Calculated properties

wurtzite GaN with B on 4.17% of the cation sites, (0001) film at +3% biaxial strain, one quasi-random Ga46B2N48 cell | DFT (LDA) (remark: not checked against measurements) | kt²: 3.6 %
gaseous TaF5(CO) | PBE0-D3(BJ) | shortest Ta–F bond distance between the central atom and a ligand: 1.834 angstrom | longest Ta-F bond length, centre to ligand: 1.873 angstrom | interatomic distance between the central tantalum atom and the carbon atom of the ligand: 2.504 angstrom | IAO atomic charge at the Ta center: 2.17 e | QTAIM charge on the central Ta: 3.25 e
Si(OH)3-OB(OH)2 + OH⁻ reaction in water (Si–O cleavage, borosilicate glass cluster model), extra explicit waters: 3, etchant: 1 M, mechanism: associative | PBE0-D3(BJ)/SMD//B3LYP-D4 (remark: this method missed its lab check) | Gibbs free energy of the reactant complex relative to the separated reactants at 25 °C: -31.3 kJ/mol | Gibbs free energy of the first transition state (Si-O bond formation and H transfer) relative to the separated reactants at 25 °C: 28.7 kJ/mol | ΔG of the adduct intermediate with respect to the separate reactants at 25 °C: 3.4 kJ/mol | Gibbs free energy change ΔG on going from the separated reactants to the second TS (Si–O scission) at 25 °C: 20.7 kJ/mol | G_rel of the product complex (25 °C, reference: infinitely separated reactants): -31.9 kJ/mol
the Σ13 (510)[001] symmetric tilt grain boundary in CsCl-type RuAl | DFT (r2SCAN) | r_void,max (void center to nearest nucleus): 2.21 angstrom
isolated neutral Cl–Cu diatomic system, lowest-energy state found, separate α and β spatial orbitals | scalar-relativistic r²SCAN | Nα − Nβ at R = 1.8 Å: 0.00
amorphous In-Ga oxide (In:Ga = 1:1), O atom (bonded to 3 Ga; 2.74 Å from the defect) at an O vacancy (charge 0; the missing O was bonded to 1 In and 2 Ga; nearest metals Ga at 1.6 Å, In at 1.6 Å, Ga at 2.7 Å, Ga at 3.0 Å and In at 3.2 Å) | DFT (r2SCAN) (remark: not checked against measurements; a learned potential made the glass; with the core hole its sign may differ) | O 1s binding energy shift in the initial-state approximation, relative to the O mean in the pristine film: -0.22 eV | defect-induced initial-state shift in the O 1s binding energy of the same atom: -0.06 eV
zinc-blende SiGe, germanium–silicon divacancy (v_Ge–v_Si), ordered alloy, ground-state structure in each charge state | hybrid DFT (HSE06) (remark: the spin is unsure; not checked against measurements) | minimum principal component of the elastic dipole tensor, charge state -3, Fermi level at the valence band maximum (positive for expansion): -27.3 eV | middle eigenvalue of the elastic dipole tensor, charge state -3, EF at the valence band maximum (positive for lattice expansion): -15.7 eV | highest principal component of the elastic dipole tensor, P_max (charge state -3, Fermi level at the valence band maximum, positive for expansion of the host): -13.0 eV
wurtzite GaN, gallium vacancy defect, total magnetic moment 1 μB for q = -2 and 0 μB for q = -3 | DD-r²SCAN (remark: from an extrapolated curve; such barriers missed their lab check, and real ones can be far lower) | classical hole capture barrier at charge -3 from the configuration coordinate diagram: 1.95 eV
amorphous Si3N4 with 4.3 NH2 and 4.3 NH per nm², tricarbonyl(trimethylenemethane)ruthenium adsorbed on a full inhibitor layer of butylamine (bound by BuNH2 → C4H11N*; 1.7 per nm²), less one molecule per cell,, 1.16 nm² cell | transition-state theory on HSE06-D3(BJ)//r²SCAN+rVV10 (remark: not checked against measurements; one patch of a glass that a learned potential made; the slab has a lower form; with estimated vibrations) | Arrhenius activation energy Ea,des for desorption of the intact molecule, T = 250 °C: 0.70 eV | base-10 logarithm of the rate constant for desorption of the intact molecule in s⁻¹ at 150 °C: 9.2 | base-10 logarithm of the rate constant for desorption of the intact molecule in s⁻¹ at 250 °C: 10.8 | base-10 logarithm of the rate constant for desorption of the intact molecule in s⁻¹ at 350 °C: 11.9
amorphous Al2O3 with 7.2 OH/nm², reaction O-H* + MoO2Cl2 → O-MoO2Cl* + HCl at a full inhibitor layer of ethanol (bound by EtOH + OH* → C2H5O* + H2O; 5.4 per nm²), less one molecule per cell,, 1.11 nm² periodic slab, gas held at 10 Pa | transition-state theory on optB88-vdW//r²SCAN+rVV10 (remark: not checked against measurements; one patch of a glass that a learned potential made; the slab has a lower form; with estimated vibrations) | log10 of the rate constant from the adsorbed state in s⁻¹ at 400 °C: 8.3
interstitial H near the interface of nitrided SiO2 on 4H-SiC(11-20), 5.5 Å into the amorphous SiO2 from interface 1, bonded to 1 O at charge +1, bonded to 1 Si at charge -1 | HISS (remark: one site in one model; shallow levels aren't counted; its depth differs with its charge) | equilibrium defect charge at EF − EV = 0, referenced to the 4H-SiC valence band: 1 e | stable charge state at the CBM of 4H-SiC: -1 e
an isolated pair of neutral Mn and Sn atoms, lowest electronic state found, relative to the separate atoms | scalar-relativistic PBE0 (remark: not checked against measurements) | interatomic potential energy U(r) at r = 0.3 Å: 7987.7 eV | interatomic potential energy U(r) at r = 0.35 Å: 5384.2 eV | interatomic potential energy U(r) at r = 0.4 Å: 3765.2 eV | interatomic potential energy U(r) at r = 0.45 Å: 2722.5 eV | interatomic potential energy U(r) at r = 0.5 Å: 1998.5 eV | interatomic potential energy U(r) at r = 0.6 Å: 1070.2 eV
gas-phase ion-pair production with cation rearrangement (e⁻ + CH2ClCH2Cl → CH2ClCH2⁺ + Cl⁻ + e⁻), parent molecule: 1,2-dichloroethane | ωB97M-V//ωB97X-D3(BJ) (remark: not checked against measurements) | Eth (thermochemical, 0 K): 7.54 eV
gaseous Rh(O2CH)2, name: bis(formato)rhodium | ωB97M-V//ωB97X-D3(BJ) | ground-state multiplicity: 2
O-deficient, N-doped tetragonal Hf0.5Zr0.5O2 (P42/nmc) with 3.12% N on anion sites and 1.56% compensating vacancies on O sites, Hf16Zr16O61N2 SQS supercell, one configuration, matched to the polar phase's (001) plane at 0% biaxial strain, own lowest-energy orientation | DFT (r2SCAN) (remark: not checked against measurements; the tetragonal cell is distorted, and is tetragonal only on average) | direction-averaged optical permittivity: 4.95
polar orthorhombic (Pca21) ZrO2 with Y on 6.25% of the cation sites and compensating vacancies on 1.56% of the O sites, clamped to the polar phase's (001) plane at +3% biaxial strain, in its own lowest orientation, one quasi-random Zr30Y2O63 cell | DFT-PBEsol (remark: not checked against measurements) | shortest cell edge in the pseudocubic setting: 4.972 angstrom | intermediate-length cell edge in the pseudocubic setting: 5.218 angstrom | long-axis lattice parameter of the pseudocubic cell: 5.423 angstrom